Calculated properties

trigonal Nb4TiMo intermetallic (P-3m1, no. 164); MACE-MPA-0 (machine-learned potential) (remark: without LO-TO splitting); highest optical phonon frequency at Γ 227 cm⁻¹
orthorhombic Ta6Cr2MoCo3 intermetallic (Immm, no. 71); HISS; computed band gap 0.0 eV
CdSiN2 (I-42d), -2.25% biaxial strain in the (001) plane; DFT-r2SCAN; computed minimum vertical band gap 2.862 eV
Ti2V3Mn (R-3m); HISS; computed band gap 0.0 eV
orthorhombic NbInTlCsTe4 (I222, no. 23); DFT-r2SCAN (remark: without LO-TO splitting); highest optical phonon frequency at Γ 269 cm⁻¹
MgMn3SeSTe2 (Pm); DFT-r2SCAN (remark: not the ground state); wavenumber of the lowest-lying optical phonon at the Brillouin zone centre (negative if imaginary) 37.61 cm⁻¹
monoclinic Sr3WO6 (tristrontium tungstate) (C2/m, no. 12); DFT-PBEsol; atomic volume 15 Å3/atom
orthorhombic CaSnO3 (calcium metastannate) (Cmcm, no. 63); DFT-r2SCAN; longest Sn–neighbour distance in the first coordination sphere 2.105 Å
HfNiSi4 (R-3m), on the lattice of TiNiSi4; DFT-PBEsol; ρ(300 K) 28 μΩ cm
orthorhombic ZrAl intermetallic (Cmcm, no. 63), with the lattice vectors of ZrSi; DFT-PBEsol; N(E) within ~0.2 eV of E_F 0.783 states/eV per atom
rhombohedral Y2Sc2AlN5 (yttrium scandium aluminum nitride) (R3m, no. 160), +2% strain applied along the [1-100] axis; DFT-PBEsol; wavenumber of the lowest-lying optical phonon at the Brillouin zone centre (negative if imaginary) 101.2 cm⁻¹
orthorhombic Rb2PtTe2 (rubidium platinum telluride) (Immm, no. 71); DFT-PBEsol (remark: without LO-TO splitting); highest optical phonon frequency at Γ 187 cm⁻¹
cubic Lu4NO3 (Pm-3m, no. 221); DFT-r2SCAN; N(E) within ~0.2 eV of E_F 0.274 states/eV per atom
BaAg2SiS4 (I222), on the lattice of BaAg2SiSe4; PBE0; computed band gap 2.6 eV; vs lab value: unstrained BaAg2SiS4 (tetragonal, I-42m): band gap 2.2 eV
orthorhombic Ti2RuMoN2 (titanium ruthenium molybdenum nitride) (Imm2, no. 44); PET-OMAD-S (machine-learned potential); wavenumber of the lowest-lying optical phonon at the Brillouin zone centre (negative if imaginary) 162.5 cm⁻¹
ScNbO4 (C2/c); optPBE-vdW; Θ_D (elastic) 489.6 K
Zr2Pd2AlSb (I-42d); PET-OMat-S (machine-learned potential); G_Hill 55.74 GPa; isotropic Young's modulus in the Voigt–Reuss–Hill (VRH) scheme 144.3 GPa; elastic constant C11 183.7 GPa; elastic constant C12 85.81 GPa; elastic constant C13 83.26 GPa; elastic constant C33 179.6 GPa
trigonal Mg2Pd3Sb (magnesium palladium antimonide) (P-3m1, no. 164), biaxially strained by -2.4% in the (0001) plane; PET-MAD-S 1.6 (machine-learned potential); atomic volume 16 Å3/atom
monoclinic AuGeAs2 (C2/m, no. 12), at a pressure of 5 GPa; DFT-HSE06 (remark: without LO-TO splitting); highest optical phonon frequency at Γ 264 cm⁻¹
rhombohedral SrCrF6 (strontium chromium fluoride) (R-3, no. 148); LDA+U; maximum site-projected spin moment 1.933 μB
zinc-blende magnesium selenide, +2.4% equibiaxial strain in (001), other strain components zero; DFT-HSE06; computed band gap 3.4 eV; vs lab value: unstrained MgSe (zincblende, F-43m): band gap 4.0 eV
Ge2As2Te5 (P-3m1); DFT (LDA); computed band gap 0.3 eV
hexagonal Al2C (aluminum carbide) (P6_3/mmc, no. 194); optB88-vdW; N(E) within ~0.2 eV of E_F 0.052 states/eV per atom
rhombohedral CdCN2 (cadmium carbodiimide) (R-3m, no. 166), +1.5% strain applied along the [11-20] axis; DFT-HSE06; computed band gap 3.6 eV